optB86b-vdW on r2SCAN geometries predicts that Sc diffusion by exchange with a vacancy in Ni2Si (Pnma) (on Ni's site, paired with a vacancy of Ni, axes b < a < c) (remark: not checked against measurements) has a solute-vacancy binding energy (positive if they attract) of 0.36 eV.

LAK on r2SCAN geometries gives a Ga atom (bonded to 4 O; 3.40 Å from the defect) at interstitial H (charge -1; as a hydroxyl; nearest metals Zn at 2.4 Å, Zn at 2.4 Å, Zn at 2.7 Å, Zn at 2.9 Å and Ga at 3.3 Å) in a-Ga-Zn-O (cation ratio Ga:Zn = 1:2) (remark: such values missed their lab check; a learned potential made the glass; metals trap two of the electrons, and in HSE06 such forms are almost never as stable as charge +1; includes a lasting rearrangement of the glass) a quadrupole coupling C_Q of ⁷¹Ga of -8.8 MHz.

DFT-PBEsol predicts that the band of the antisymmetric C-H stretch of CH2 bonded to C and N (one mode per cell) at the reacting site after the step Si-H* + Hf(NEtMe)4 → Si-Hf(NEtMe)3* + HNEtMe on H-terminated Si0.5Ge0.5(100)-(2×1) (one H per dimer atom) (1.2 nm² cell) (remark: not checked against measurements; one random arrangement of the alloy; the product may have lower forms) has an infrared intensity (per cell, field normal to the surface) of 16 km/mol.

harmonic transition-state theory on optB88-vdW//rev-vdW-DF2 gives the bond-breaking step CH3OH* → CH2OH* + hydrogen adatom on rhodium (111) with a preadsorbed PF3 density of 3.0 nm⁻² (1.01 nm² cell) (remark: the same calculation in rev-vdW-DF2 missed its lab check on clean surfaces' barriers) a log10 of the forward rate constant in s⁻¹ (200 °C) of 5.6, a log10 of the forward rate constant in s⁻¹ (300 °C) of 6.8, a log10 of the forward rate constant in s⁻¹ (400 °C) of 7.6 and a log10 of the backward rate constant in s⁻¹ (300 °C, per site at unit coverages) of 6.5.

ωB97M-V//ωB97X-D3(BJ) predicts that the gas-phase dissociation S(OtBu)2⁺ → S(OtBu) + OtBu⁺ (rearranged) (remark: not checked against measurements) has a dissociation energy at 0 K of 1.17 eV.

RPBE//rev-vdW-DF2 predicts that SiH3SiH2 adsorbed on Ir(111) precovered with 1.9 hfac per nm² (1.61 nm² cell, hfac: hexafluoroacetylacetonate) (remark: the same calculation in rev-vdW-DF2 missed its lab check on clean surfaces; an adsorbed state may be short-lived; only a state on top of the layer, and a chemisorbed one may have been missed) has a formation energy (against SiH4(g) and H2(g)) of 1.70 eV.

rev-vdW-DF2 gives AlH(CH3)2 on Al-terminated γ-TiAl(110) with 8.8 Cl nm⁻² preadsorbed (1.37 nm² cell) (remark: this method missed its lab check on clean surfaces; the surface itself rearranges; the layer rearranges into a lower form than its reference; it may split as it lands; the layer has a lower arrangement that the search missed; the search may have missed a lower arrangement of the layer; may include a further rebuilding of the surface; the layer is metastable) an adsorption energy (negative if bound) of -1.48 eV.

transition-state theory on rev-vdW-DF2//r2SCAN+rVV10 predicts that the ligand transfer F* + SiBr4 → Br* + SiFBr3, which hands Br to a top Al atom (originally bonded to 2 O and 2 F) on fluorinated alpha-Al2O3(0001), 10.2 F/nm² (1.37 nm² cell) (remark: r2SCAN+rVV10 missed its lab check on barriers; the starting site has a lower form) has a log10 of the rate of crossing the barrier in s⁻¹ (from the gas at 1 Torr, per free site, 150 °C) of -4.2, a log10 of the rate of crossing the barrier in s⁻¹ (from the gas at 1 Torr, per free site, 250 °C) of -3.3, a log10 of the rate of crossing the barrier in s⁻¹ (from the gas at 1 Torr, per free site, 350 °C) of -2.8, a log10 of the rate constant of crossing the barrier in s⁻¹ (from the adsorbed state, 150 °C) of 5.6, a log10 of the rate constant of crossing the barrier in s⁻¹ (from the adsorbed state, 250 °C) of 6.8 and a log10 of the rate constant of crossing the barrier in s⁻¹ (from the adsorbed state, 350 °C) of 7.7.

LAK on r2SCAN geometries gives an O atom (bonded to 1 In and 2 Ga at 1.85 to 2.04 Å) in amorphous 1:4:1 indium-gallium-zinc oxide (defect-free, quenched sample 7) (remark: such values missed their lab check; a learned potential made the glass) a quadrupole coupling C_Q of ¹⁷O of 5.15 MHz.

rev-vdW-DF2 predicts that (CH3)3CNH2 on Ru(0001) with 1.3 cod nm⁻² preadsorbed (1.59 nm² cell, cod: 1,5-cyclooctadiene) (remark: this method missed its lab check on clean surfaces) has an adsorption energy (negative if bound) of -1.23 eV.

HSE06 on r2SCAN geometries predicts that Pb-doped SiGe (F-43m, 3.7×10²⁰ cm⁻³, 1.56% of Ge sites substituted) (ordered alloy, periodic array of neutral dopants, at the undoped r2SCAN lattice, no spin-orbit coupling) (remark: not checked against measurements) has a band velocity relative to the undoped band's (corrected for the array's band folding, conduction band, at the level that one electron per dopant would reach) of 1, a spectral weight kept by the unfolded band (conduction band, at the level that one electron per dopant would reach) of 99 %, a share of the band on Pb (conduction band, at the level that one electron per dopant would reach) of 1.1 % and a share of the band on the replaced atom before doping (conduction band, at the level that one electron per dopant would reach) of 0.8 %.

r2SCAN+rVV10 on r2SCAN geometries gives an isolated Ga atom dissolved interstitially in an amorphous Si-rich SiN:H dielectric (H atomic fraction 13%) (Fermi level at mid-gap) (remark: not checked against measurements; the glass is a bond-switching model) a most stable charge state of 1 e.

DFT-r2SCAN predicts that Hf0.5Zr0.5O2:Sn (6.25 cat%) in the monoclinic P21/c phase (clamped to the polar phase's (111) plane at -2% biaxial strain, in its own lowest orientation, one quasi-random Hf15Zr15Sn2O64 cell) (remark: not checked against measurements; the monoclinic phase is strongly distorted) has an energy relative to the polar Pca21 film of -18.5 meV per formula unit.

HISS gives Zr_Si-Ga_Si in alpha-quartz SiO2 (P3221) (net spin 1 μB at charge 0 and 0 μB at charge -1) (remark: the pair isn't bound at some charges) a mass-weighted displacement ΔQ between the charge states (0/-1) of 4.29 amu^½ Å and a largest displacement of an atom between the charge states (0/-1) of 0.39 Å.

rev-vdW-DF2 predicts that hexagonal MoSi2(10-11), Si termination, with B in a subsurface interstitial site (1.4 B atoms/nm², most stable site up to 2.15 Å deep) (remark: this method missed its lab check on pure metals) has an absorption energy (B taken from gaseous BH3 minus 3/2 H2, negative if exothermic) of -0.45 eV and an energy relative to B on the surface of 0.43 eV.

DFT-r2SCAN gives an O atom (bonded to 3 Ga; 3.17 Å from the defect) at an O vacancy (charge +2; the missing O was bonded to 3 Ga; nearest metals Ga at 2.4 Å, Ga at 2.7 Å, Ga at 2.8 Å, Ga at 3.0 Å and Ga at 3.0 Å) in Ga2O3 with an amorphous structure (remark: such values missed their lab check; a learned potential made the glass) a quadrupole coupling C_Q of ¹⁷O of 5.54 MHz and a field-gradient asymmetry η of 0.45.

LDA on r2SCAN+rVV10 geometries predicts that the short-circuited W(110)/Pca2_1-ZrO2(001)/W(110) heterostructure (8 cation planes thick, bcc W strained to fit the film, abrupt single-domain model, polarization counted from cubic fluorite, with 1 O added for each outermost cation at its top interface, at the top electrode) (remark: the same calculation in r2SCAN+rVV10 missed its lab check; includes any change in the interface's bonding) has a change in the electron barrier on polarization switching (pointing away from the electrode minus toward it) of 0.53 eV.

CCSD(T)//ωB97X-D3(BJ) gives the vapor-phase ligand metathesis of TiH2I2 with SiH4 giving TiH3I and SiH3I (remark: not checked against measurements) a reaction enthalpy at 298 K of 135.6 kJ/mol.

DFT-PBEsol predicts that the N_Al-derived rearranged defect in LiAl3 (Pm-3m) (remark: not checked against measurements; a host atom left its site as it relaxed; may not be converged with the cell's size) has a formation energy relative to that of N's most stable site (extreme Al-rich limit, where a native defect costs no energy) of 0.83 eV, a formation energy relative to that of N's most stable site (extreme Li-rich limit, where a native defect costs no energy) of 0.72 eV and a formation energy relative to that of N's most stable site (chemical potentials midway between their two extremes) of 0.77 eV.

LAK on r2SCAN geometries gives an O atom (bonded to 1 In, 1 Ga and 1 Zn; 2.53 Å from the defect) at an O vacancy (charge +2; the missing O was bonded to 2 In and 1 Ga; nearest metals Ga at 1.7 Å, In at 2.1 Å, In at 2.3 Å, In at 3.2 Å and Ga at 3.3 Å) in amorphous In-Ga-Zn oxide (In:Ga:Zn = 3:1:1) (remark: such values missed their lab check; a learned potential made the glass) a quadrupole coupling C_Q of ¹⁷O of 4.43 MHz.

rev-vdW-DF2//r2SCAN+rVV10 gives the reaction La* + 3 Cl* + Hacnac(g) → La vacancy + LaCl2(acnac)(g) + HCl(g) (acnac = 4-iminopent-2-en-2-olate) at a top La atom (originally bonded to 8 Cl) on LaCl3(10-10) (1.96 nm² cell) (remark: r2SCAN+rVV10 missed its lab check on which materials etch) an overall reaction energy per atom removed of 4.26 eV.

DD-r2SCAN + one-dimensional multiphonon theory with HSE06 coupling gives a vacancy of Se in zinc-blende ZnSe (F-43m) (net spin 0 μB at charge +2 and 1 μB at charge +1) (remark: one charge is never the lowest (negative U); one vibration describes it poorly; from an extrapolated curve; such values missed their lab check badly, and real capture can be far faster) a direct multiphonon capture cross-section at 300 K (hole capture at charge +1) of 7.6e-21 cm².

r2SCAN ΔSCF on HSE06 geometries gives an added F atom (bonded to 2 Al at 1.83 to 1.98 Å with an angle of 134°; 0.1 Å into the amorphous Al2O3 from the interface) at an O vacancy with added 2 F (charge 0; 0.5 Å into the amorphous Al2O3 from the interface) in a stack of amorphous Al2O3 on an amorphous InGaZnO4 substrate (remark: atoms' shifts narrowly missed their lab check; one small model of the interface; includes a wider rearrangement of the stack; atoms move off their sites) a core-level F 1s binding energy (on a scale that puts the mean O 1s line of the amorphous Al2O3 at 531 eV, calibrated to one measured line of each element) of 685.93 eV.

r2SCAN-D4//ωB97X-D3(BJ) gives the gas-phase ion-pair formation e⁻ + MoO2Cl(NMe2) → MoO2Cl⁻ + NMe2⁺ (rearranged) + e⁻ (remark: not checked against measurements; a ground state's spin is unsure) a thermochemical threshold energy at 0 K of 7.29 eV.